Task: estimate the PW91 result for ZnSnO<sub>3</sub> (zinc metastannate) (R3c) (-3.6% isotropic strain within the (0001) plane).
Answer: electron effective mass m* 0.20 mₑ

Q: What does PET-MAD-S 1.6 (machine-learned potential) give for Al4P3As (Pmm2)?
A: The Debye temperature Θ<sub>D</sub> from the average sound velocity is 490.7 K.

Q: What does r2SCAN+D4 give for BiSbTe<sub>3</sub> (R3m)?
A: The mean atomic volume is 34.1 Å3/atom.

Task: estimate the DFT-PBEsol result for an ultrathin sheet of ordered GaSe<sub>0.25</sub>S<sub>0.75</sub> (uniaxial strain ε<sub>yy</sub> = -0.8%, y in-plane and ⊥ shortest lattice vector) (remark: doubtful).
Answer: CBM depth below vacuum 3.76 eV

Task: estimate the LAK result for Hf2Ru2VN5 (I4/mmm) (remark: doubtful: it includes the strain energy of another functional's geometry).
Answer: E<sub>form</sub> -0.82 eV atom⁻¹

Q: What does SevenNet-0 (machine-learned potential) give for cubic double perovskite strontium chromium rhenium oxide (-2.4% isotropic strain within the (111) plane)?
A: The mean atomic volume is 12.2 Å3/atom.

Task: estimate the DFT-r2SCAN result for rocksalt lithium chloride (Fm-3m) (remark: doubtful).
Answer: mean nearest-neighbor separation 2.559 angstrom, shortest bond length from Cl to its first coordination sphere 2.559 angstrom and largest Cl–ligand distance in the first coordination shell 2.559 angstrom

Task: estimate the DFT (LDA) result for cubic barium chloride (uniaxial strain ∥ [001]: +1%) (remark: without LO-TO splitting).
Answer: highest-frequency Γ mode without LO–TO splitting 175 cm^-1